crystal	system	method	remark	shortest C-Ru distance (adsorbate C, surface Ru) [Å]	d_max(C-C) within the adsorbate [Å]
CCHC(C)CHCHCC* on O-precovered Ru(0001), 3.9 O nm⁻²	supercell area of 1.02 nm²	rev-vdW-DF2	the layer rearranges into a higher form than its reference, and a lower one may exist	1.92	1.48